DFT results

According to PET-OMat-S (machine-learned potential), the Fe2Ni3 (001) surface (space group Immm) (6.3 Å thin film) has a surface energy of 2.45 J/m².
At the r2SCAN+D3(BJ) level, a sheet of Bi2Te3 (space group R-3m) (2 layers) shows an electron affinity of 4.33 eV. As measured, Bi2Te3 (R-3m) has an electron affinity of 5.2 eV.